{"compound": "a-SiO2 surface at a coverage of 4.1 OH/nm²", "system": "band of the bend of OH bonded to Si (mixed with the Si-O stretch of OH bonded to Si; the 3rd highest in wavenumber of 4 such; 2 modes per cell), slab model with a cell area of 1.5 nm²", "method": "HSE06-D3(BJ)", "remark": "such values missed their lab check in r2SCAN+rVV10; one small patch, and a learned potential made the glass", "intensity-weighted mean harmonic frequency [cm^-1]": 996}
{"compound": "bare Ru(0001) surface", "system": "band of the antisymmetric Ru-S stretch of S bonded to C and three Ru (one mode per cell) at the reacting site after the step EtSH → SEt* + H* (EtSH dissociates at a bond to H), slab model with a cell area of 1.0 nm²", "method": "rev-vdW-DF2", "remark": "such values missed their lab check in r2SCAN+rVV10; the product may have lower forms", "harmonic vibrational wavenumber ν̃ [cm^-1]": 298}